DFT results

Formula  Case  Method  Remark  Solute contribution to the specific grain boundary resistance [fΩ m²]  Area-normalized resistance [fΩ m²]  1 − T̄ (T̄ = mean electron transmission probability) [%]  Area-normalized Landauer conductance [×10¹⁵ S/m²]
Cu at the Σ9 (221)[1-10] symmetric tilt grain boundary in fcc Ir  substituting for Ir, 2.25 solute atoms per nm²  LAK + Landauer transport  the same calculation in r2SCAN missed its lab check on pure metals' clean boundaries; may not be converged  0.034  0.708  57.7  0.8152
P at the Σ17 (410)[001] symmetric tilt grain boundary in fcc Cu  substituting for Cu, 3.79 solute atoms per nm²  PBEsol + Landauer transport  the same calculation in r2SCAN missed its lab check on pure metals' clean boundaries; may not be converged  0.291  0.419  32.3  0.7713
Ti solute at the Σ5 (310)[001] STGB in bcc W  substitutional (W replaced), solute loading 1.26 atoms per nm²  r²SCAN + Landauer transport  this method missed its lab check on pure metals' clean boundaries; the solute hardly binds there; the solute's site lies off the boundary plane; may not be converged  0.070  1.21  51.2  0.4242
Ti occupying the Al sublattice at the Σ9 (221)[1-10] symmetric tilt boundary of CsCl-structured RuAl  1.25 solutes per nm² of boundary  LAK + Landauer transport  the same calculation in r2SCAN missed its lab check on pure metals' clean boundaries; the solute hardly binds there; the solute's site lies off the boundary plane; may not be converged  0.076  0.976  57.3  0.5873
Ni at the symmetric Σ9 (114)[1-10] tilt GB in Rh (fcc)  substitutional (Rh replaced), solute loading 0.82 atoms per nm²  PBEsol + Landauer transport  the same calculation in r2SCAN missed its lab check on pure metals' clean boundaries; what a magnetic solute adds depends strongly on the functional; the functionals differ on the solute's moment; may not be converged; its magnetic state is unsure  -0.001  0.418  49.6  1.186
Mg at the grain boundary of a Σ13 (510)[001] symmetric tilt bicrystal of bcc Mo  substitutional (Mo replaced), solute loading 3.95 atoms per nm²  LAK + Landauer transport  the same calculation in r2SCAN missed its lab check on pure metals' clean boundaries; may not be converged  0.429  1.05  55.7  0.5289
Mo substituting for Al at the Σ3 (111)[1-10] symmetric tilt grain boundary in CsCl-type NiAl  7.04 solute atoms per nm²  LAK + Landauer transport  the same calculation in r2SCAN missed its lab check on pure metals' clean boundaries; may not be converged  0.837  1.55  62.6  0.4027
fluorite CoSi2 Σ9 (221)[1-10] symmetric tilt grain boundary with W replacing Si  0.79 solutes per nm² of boundary  r²SCAN + Landauer transport  this method missed its lab check on pure metals' clean boundaries; may not be converged  0.6  2.58  67.7  0.2622